First-principles data

Within r2SCAN+U, triclinic Pu₃CaRb₂O₁₂ (P-1, no. 2) is found to have an E_f of -2.53 eV/atom. Within r²SCAN, tetragonal Ga₄Nb₂Zr (I4/mmm, no. 139) is found to have an E_f of -0.51 eV/atom. Within r²SCAN, Mg4PdAg2 (R-3m) is found to have an E_f of -0.30 eV/atom. triclinic InMnRb₂I₆ (P-1, no. 2) was studied in r2SCAN+U+rVV10, where its E_f equals -1.07 eV/atom. orthorhombic C₄H₆N₈O₄ (Fdd2, no. 43) was studied in r2SCAN+rVV10, where its E_f equals -0.15 eV/atom. Within r²SCAN, tetragonal V₂Sc₂Ge₂C (I4/mmm, no. 139) is found to have an E_f of -0.78 eV/atom. NaPt3B (P6/mmm) was studied in r²SCAN, where its E_f equals -0.51 eV/atom. orthorhombic NiTi₃N (Cmcm, no. 63) was studied in r²SCAN, where its E_f equals -1.06 eV/atom. Within r²SCAN, rhombohedral SnIr₈La₃ (R3m, no. 160) is found to have an E_f of -0.55 eV/atom. Within r²SCAN, monoclinic Ga₄Ag₈Mg (C2/m, no. 12) is found to have an E_f of -0.01 eV/atom. tetragonal Ga₂AuHf (P4/mmm, no. 123) was studied in r²SCAN, where its E_f equals -0.46 eV/atom. monoclinic BaAgS₂O₈ (C2/m, no. 12) was studied in r²SCAN, where its E_f equals -1.69 eV/atom. Within r2SCAN+rVV10, trigonal HgBr₂ (P-3m1, no. 164) is found to have an E_f of -0.52 eV/atom. In the lab, HgBr2 (Cmc21) shows a formation enthalpy of -169.4 kJ/mol (298 K). La4YAg5 (P4/mmm) was studied in r²SCAN, where its E_f equals -0.27 eV/atom. Within r²SCAN, triclinic Ca₂BaGe₃O₉ (P-1, no. 2) is found to have an E_f of -2.54 eV/atom. Within r2SCAN+U, monoclinic PaCoBiO₅ (C2/c, no. 15) is found to have an E_f of -2.35 eV/atom. Cs2Pt3NpS6 (Fmmm) was studied in r2SCAN+rVV10, where its E_f equals -1.18 eV/atom. V5W11 (P4/mmm) was studied in r²SCAN, where its E_f equals -0.09 eV/atom. Mg7(PO4)2(OH)8 (P21/c) was studied in r²SCAN, where its E_f equals -2.27 eV/atom. Within r²SCAN, tetragonal Pt₄Rh₄Ni (I4/mmm, no. 139) is found to have an E_f of -0.04 eV/atom. Within r²SCAN, rhombohedral Eu₆TeO₁₂ (R-3, no. 148) is found to have an E_f of -2.84 eV/atom. tetragonal CuPt₆Cr (P4/mmm, no. 123) was studied in r²SCAN, where its E_f equals -0.24 eV/atom. orthorhombic NpLa₂S₅ (Pnma, no. 62) was studied in r²SCAN, where its E_f equals -2.34 eV/atom. Within r²SCAN, PtZn2Al (P63/mmc) is found to have an E_f of -0.58 eV/atom.